DFT results

According to r²SCAN+rVV10, La5SbS4 (space group No. 71) has an average atomic basin volume of lanthanum from Bader analysis of 23.1 Å³, an average atomic basin volume of antimony from Bader analysis of 39.3 Å³ and an average atomic basin volume of sulfur from Bader analysis of 29.2 Å³.
At the r²SCAN+rVV10 level, HgNO2 (space group No. 14) shows an average atomic basin volume of mercury from Bader analysis of 26.1 Å³, an average atomic basin volume of nitrogen from Bader analysis of 9.9 Å³ and an average atomic basin volume of oxygen from Bader analysis of 14.0 Å³.
According to r²SCAN+rVV10, La6Sn2GeTe3 (space group C2/m) has an average atomic basin volume of lanthanum from Bader analysis of 24.9 Å³, an average atomic basin volume of tin from Bader analysis of 44.3 Å³, an average atomic basin volume of germanium from Bader analysis of 39.3 Å³ and an average atomic basin volume of tellurium from Bader analysis of 44.4 Å³.
At the DFT (r2SCAN) level, NbThN3 (space group No. 63) shows an average atomic basin volume of thorium from Bader analysis of 18.0 Å³, an average atomic basin volume of niobium from Bader analysis of 12.1 Å³ and an average atomic basin volume of nitrogen from Bader analysis of 14.9 Å³.
According to r²SCAN+rVV10, CuSrBaTe3 (space group No. 63) has an average atomic basin volume of barium from Bader analysis of 28.6 Å³, an average atomic basin volume of strontium from Bader analysis of 19.9 Å³, an average atomic basin volume of copper from Bader analysis of 16.8 Å³ and an average atomic basin volume of tellurium from Bader analysis of 44.7 Å³.
According to DFT (r2SCAN), Ga3In4CuBa2 (space group No. 115) has an average atomic basin volume of barium from Bader analysis of 28.0 Å³, an average atomic basin volume of copper from Bader analysis of 20.5 Å³, an average atomic basin volume of indium from Bader analysis of 26.8 Å³ and an average atomic basin volume of gallium from Bader analysis of 24.1 Å³.
At the r²SCAN+U level, RbCeZn2Br8 (space group R-3) shows an average atomic basin volume of rubidium from Bader analysis of 33.5 Å³, an average atomic basin volume of cerium from Bader analysis of 21.3 Å³, an average atomic basin volume of zinc from Bader analysis of 13.9 Å³ and an average atomic basin volume of bromine from Bader analysis of 40.3 Å³.
At the r²SCAN+rVV10 level, Cs6SI2Br2 (space group No. 12) shows an average atomic basin volume of cesium from Bader analysis of 41.7 Å³, an average atomic basin volume of sulfur from Bader analysis of 46.1 Å³, an average atomic basin volume of iodine from Bader analysis of 63.6 Å³ and an average atomic basin volume of bromine from Bader analysis of 48.3 Å³.
At the DFT (r2SCAN) level, TlPdNd (space group No. 189) shows an average atomic basin volume of neodymium from Bader analysis of 20.6 Å³, an average atomic basin volume of palladium from Bader analysis of 23.7 Å³ and an average atomic basin volume of thallium from Bader analysis of 26.4 Å³.
According to r²SCAN+U, MoCrLaO6 (space group No. 163) has an average atomic basin volume of lanthanum from Bader analysis of 19.1 Å³, an average atomic basin volume of chromium from Bader analysis of 7.6 Å³, an average atomic basin volume of molybdenum from Bader analysis of 8.3 Å³ and an average atomic basin volume of oxygen from Bader analysis of 13.9 Å³.
At the DFT (r2SCAN) level, Co3Fe2Ge (space group No. 164) shows an average atomic basin volume of iron from Bader analysis of 10.6 Å³, an average atomic basin volume of cobalt from Bader analysis of 11.5 Å³ and an average atomic basin volume of germanium from Bader analysis of 13.6 Å³.
At the DFT (r2SCAN) level, AuPd5Ge (space group No. 123) shows an average atomic basin volume of palladium from Bader analysis of 16.3 Å³, an average atomic basin volume of gold from Bader analysis of 17.9 Å³ and an average atomic basin volume of germanium from Bader analysis of 12.1 Å³.
At the DFT (r2SCAN) level, TiBiS2 (space group No. 166) shows an average atomic basin volume of bismuth from Bader analysis of 30.5 Å³, an average atomic basin volume of titanium from Bader analysis of 9.1 Å³ and an average atomic basin volume of sulfur from Bader analysis of 24.1 Å³.
At the DFT (r2SCAN) level, ZrHfMg3 (space group No. 186) shows an average atomic basin volume of magnesium from Bader analysis of 11.9 Å³, an average atomic basin volume of hafnium from Bader analysis of 36.6 Å³ and an average atomic basin volume of zirconium from Bader analysis of 38.3 Å³.
At the DFT (r2SCAN) level, AlFeU (space group No. 38) shows an average atomic basin volume of uranium from Bader analysis of 21.3 Å³, an average atomic basin volume of iron from Bader analysis of 19.0 Å³ and an average atomic basin volume of aluminum from Bader analysis of 11.7 Å³.
According to DFT (r2SCAN), AlRh2Sc (space group No. 123) has an average atomic basin volume of scandium from Bader analysis of 9.2 Å³, an average atomic basin volume of rhodium from Bader analysis of 21.4 Å³ and an average atomic basin volume of aluminum from Bader analysis of 7.2 Å³.
At the r²SCAN+U level, CaFe3(CO3)4 (space group R3) shows an average atomic basin volume of calcium from Bader analysis of 12.1 Å³, an average atomic basin volume of iron from Bader analysis of 9.8 Å³, an average atomic basin volume of carbon from Bader analysis of 3.0 Å³ and an average atomic basin volume of oxygen from Bader analysis of 13.2 Å³.
At the DFT (r2SCAN) level, SnAgTlF6 (space group No. 149) shows an average atomic basin volume of thallium from Bader analysis of 32.4 Å³, an average atomic basin volume of silver from Bader analysis of 21.7 Å³, an average atomic basin volume of tin from Bader analysis of 9.4 Å³ and an average atomic basin volume of fluorine from Bader analysis of 17.0 Å³.
According to DFT (r2SCAN), Au2RhSc (space group No. 123) has an average atomic basin volume of scandium from Bader analysis of 9.8 Å³, an average atomic basin volume of rhodium from Bader analysis of 17.8 Å³ and an average atomic basin volume of gold from Bader analysis of 19.3 Å³.
At the r²SCAN+U level, Nb2FeO6 (space group No. 14) shows an average atomic basin volume of iron from Bader analysis of 10.1 Å³, an average atomic basin volume of niobium from Bader analysis of 9.3 Å³ and an average atomic basin volume of oxygen from Bader analysis of 13.7 Å³.
According to DFT (r2SCAN), AlGa3Y2 (space group No. 69) has an average atomic basin volume of yttrium from Bader analysis of 17.1 Å³, an average atomic basin volume of gallium from Bader analysis of 25.9 Å³ and an average atomic basin volume of aluminum from Bader analysis of 14.9 Å³.
According to DFT (r2SCAN), GaRuV2 (space group No. 71) has an average atomic basin volume of vanadium from Bader analysis of 11.1 Å³, an average atomic basin volume of ruthenium from Bader analysis of 18.1 Å³ and an average atomic basin volume of gallium from Bader analysis of 13.5 Å³.
According to DFT (r2SCAN), TaLiSeS (space group No. 186) has an average atomic basin volume of lithium from Bader analysis of 3.5 Å³, an average atomic basin volume of tantalum from Bader analysis of 14.2 Å³, an average atomic basin volume of selenium from Bader analysis of 25.9 Å³ and an average atomic basin volume of sulfur from Bader analysis of 23.7 Å³.
At the DFT (r2SCAN) level, TiCeGe (space group No. 139) shows an average atomic basin volume of cerium from Bader analysis of 24.3 Å³, an average atomic basin volume of titanium from Bader analysis of 15.3 Å³ and an average atomic basin volume of germanium from Bader analysis of 29.1 Å³.
According to DFT (r2SCAN), Tm5Si3C (space group No. 193) has an average atomic basin volume of thulium from Bader analysis of 15.9 Å³, an average atomic basin volume of silicon from Bader analysis of 30.5 Å³ and an average atomic basin volume of carbon from Bader analysis of 16.4 Å³.
At the DFT (r2SCAN) level, Au3Ta (space group No. 59) shows an average atomic basin volume of tantalum from Bader analysis of 13.4 Å³ and an average atomic basin volume of gold from Bader analysis of 18.5 Å³.
According to r²SCAN+rVV10, ThCe2Sr3As6 (space group No. 12) has an average atomic basin volume of strontium from Bader analysis of 19.9 Å³, an average atomic basin volume of cerium from Bader analysis of 20.8 Å³, an average atomic basin volume of thorium from Bader analysis of 23.3 Å³ and an average atomic basin volume of arsenic from Bader analysis of 36.6 Å³.
According to DFT (r2SCAN), W7Ta (space group No. 166) has an average atomic basin volume of tantalum from Bader analysis of 14.1 Å³ and an average atomic basin volume of tungsten from Bader analysis of 16.4 Å³.
According to DFT (r2SCAN), Ga5InPd (space group No. 123) has an average atomic basin volume of palladium from Bader analysis of 20.0 Å³, an average atomic basin volume of indium from Bader analysis of 21.2 Å³ and an average atomic basin volume of gallium from Bader analysis of 18.5 Å³.
At the DFT (r2SCAN) level, Pd4Cu2Zn (space group P1) shows an average atomic basin volume of palladium from Bader analysis of 16.0 Å³, an average atomic basin volume of copper from Bader analysis of 11.0 Å³ and an average atomic basin volume of zinc from Bader analysis of 11.2 Å³.
According to DFT (r2SCAN), Hf2LaN3 (space group No. 164) has an average atomic basin volume of lanthanum from Bader analysis of 19.5 Å³, an average atomic basin volume of hafnium from Bader analysis of 11.0 Å³ and an average atomic basin volume of nitrogen from Bader analysis of 13.0 Å³.
At the r²SCAN+U level, Cr3TeO8 (space group P63mc) shows an average atomic basin volume of chromium from Bader analysis of 7.5 Å³, an average atomic basin volume of tellurium from Bader analysis of 8.8 Å³ and an average atomic basin volume of oxygen from Bader analysis of 13.0 Å³.